sphalerite-type CdTe, Cd-site K | r2SCAN+rVV10 | K–Te nearest-neighbour bond length for charge 0 3.17 angstrom | K off-site displacement, q = 0 1.38 angstrom
amorphous oxide of Ga and Zn in the atomic ratio 2:1, Zn atom (with a share of the trapped electrons; neighbours O at 1.98, 2.08 and 2.16 Å; H at 2.02 Å; nearest metal Ga at 2.60 Å; 1.64 Å from the defect) at an O vacancy with one H 2.0 Å away (charge -1; as H on metal; the missing O was bonded to 2 Ga and 2 Zn; the metals nearest to the vacant site are Ga at 1.5 Å, Zn at 1.6 Å, Ga at 2.0 Å, Zn at 2.7 Å and Zn at 2.8 Å) | DFT-r2SCAN (remark: such values missed their lab check; a learned potential made the glass; metals trap two of the electrons) | C_Q(⁶⁷Zn) -18.5 MHz | ηQ 0.45
Hf on Si's site near the interface of pseudomorphic Si0.75Ge0.25 on Si(001), 2.1 Å into the Si0.75Ge0.25 from interface 1, at a site bonded to 4 Si, Fermi level at the VBM of Si0.75Ge0.25, against hcp Hf and Si | DFT-HSE06 (remark: one site in one model; a hybrid's energy for a metal is a doubtful reference; not checked against measurements) | ΔHf (q = 0) 2.50 eV
cleavage of SiH2I2* into SiHI2* + H* on a tetragonal WSi2(112) slab terminated by Si and pre-covered by 4.8 CH3 per nm², periodic surface cell of 1.24 square nanometres | r2SCAN+rVV10//rev-vdW-DF2 (remark: the same calculation in rev-vdW-DF2 missed its lab check on clean surfaces' barriers; the surface itself rearranges; the layer rearranges into a higher form than its reference, and a lower one may exist) | Ea from the adsorbed reactant 1.22 eV | reverse Ea relative to isolated adsorbed products 1.54 eV | apparent activation energy relative to the gas-phase reactant 0.86 eV
the reaction MoI3* → MoI2* + I* on Si-terminated hexagonal MoSi2(10-11) | harmonic transition-state theory on r2SCAN+rVV10//rev-vdW-DF2 (remark: the same calculation in rev-vdW-DF2 missed its lab check on barriers; the surface itself rearranges; no saddle, as the path falls straight to the products) | log10(kf/s⁻¹) at 200 °C 11.0 | log10(kf/s⁻¹) at 300 °C 11.3 | log10(kf/s⁻¹) at 400 °C 11.4 | log10 of the site-normalized backward rate constant in s⁻¹ at unit coverages, 300 °C 7.2
cleavage of the Ge-Ge linkage in the Ge cluster model Ge(GeH3)3-GeH3 by aqueous F⁻ together with NH4⁺, direct mechanism with no adduct intermediate, 3 additional explicit waters, preformed etchant complex at 1 mol/L | ωB97M-V/C-PCM//B3LYP-D4 (remark: this method missed its lab check; no saddle was found, so a constrained structure stands in for it) | Gibbs free energy change from the isolated reactants to the first transition state, where the germanium–fluorine bond forms and the germanium–germanium bond breaks, at 25 °C 154.7 kJ/mol
otherwise Cl-covered Ge(001) with a (2×1) reconstruction, reaction SiH3Cl(g) → SiH3* + Cl* (dissociative adsorption) at the two atoms of one dimer (bare Ge and bare Ge), 2.56 nm² simulation cell | HSE06-D3(BJ)//r2SCAN+rVV10 (remark: not checked against measurements) | pre-reaction adsorption energy, negative when bound -0.83 eV | reaction energy with the separated reactants as the zero of energy, to the product -1.69 eV
cubic InP in F-43m, no. 216, primary knock-on phosphorus atom, primary knock-on atom with 4 bonds to indium, 0 K simulation cell of 144 atoms, launched roughly 3° off [110] and 33° from head-on toward a bonded neighbor, launch line passing 0.2 Å from the phosphorus atom 4.2 Å ahead | r2SCAN molecular dynamics | maximum kinetic energy of any atom other than the PKA at a recoil energy of 6.91 eV 1.5 eV | maximum kinetic energy of any atom other than the PKA at a recoil energy of 8.29 eV 1.5 eV | maximum kinetic energy of any atom other than the PKA at a recoil energy of 9.95 eV 1.7 eV | maximum kinetic energy of any atom other than the PKA at a recoil energy of 11.9 eV 2.0 eV | maximum kinetic energy of any atom other than the PKA at a recoil energy of 14.3 eV 2.3 eV | maximum kinetic energy of any atom other than the PKA at a recoil energy of 17.2 eV 2.6 eV
Si(110) with a single fluorine atom chemisorbed on each first-layer silicon atom, etch step F2(g) → F (on the site's own Si and its neighbour Si) + F (on the site's own Si), with the surface's Si-Si (the named bond) parted (the first reaction of F2 near the Si-Si chain bond of (*Si)(*SiF)SiF2; once the site has reacted with 1 F2), lateral cell size: 1.25 nm² | r2SCAN+rVV10 | ΔZPE_ads (before reaction) 0.01 eV | ΔE_ZPE for forming the product from the separated reactants 0.09 eV
WS2, primary knock-on sulfur atom, 2H stacking, CN = 3 (W), N = 150 atoms, T = 0 K, lattice from r2SCAN+rVV10, recoil tilted ~3° from [10-10], 65° from the vector to a bonded atom, impact parameter b = 1.4 Å for the W 3.7 Å downrange, E_PKA = 24.8 eV, single run | PBEsol on r2SCAN geometries (remark: not checked against measurements) | stored energy of the relaxed damage 6.12 eV
hexagonal GaN, N-on-Ga antisite, charge +3, Cs symmetry, local vibrational mode: the 2nd highest of 6 | DFT-r2SCAN | mode kinetic energy fraction on the defect N 0.68 | modal KE fraction (N neighbor, 1.31 Å from defect N) 0.17 | mode KE fraction on an N neighbour at 1.40 Å from the defect N (higher value of 2 such neighbours) 0.05 | mode localization by kinetic energy fraction on the more weakly participating of 2 N neighbors 1.40 Å from the defect's N 0.04 | angle between the c axis and the displacement of the defect N atom 90 degrees
hydroxylated α-Al2O3(0001) surface with 15.3 bridging OH groups per nm², band of the wag of CH2 bonded to C and Zn (mixed with the rock of CH3 bonded to C; one mode per cell) at the reacting site after the step O-SiMe3* + ZnEt2 → O-ZnEt* + SiMe3Et (earlier: SiMe3(NMe2) binds at O-H and loses NMe2 as HNMe2), slab model with a cell area of 1.4 nm² | DFT-PBEsol (remark: not checked against measurements; another conformer than in r2SCAN+rVV10; the product may have lower forms) | surface-normal component of the infrared intensity per cell 0.0 km/mol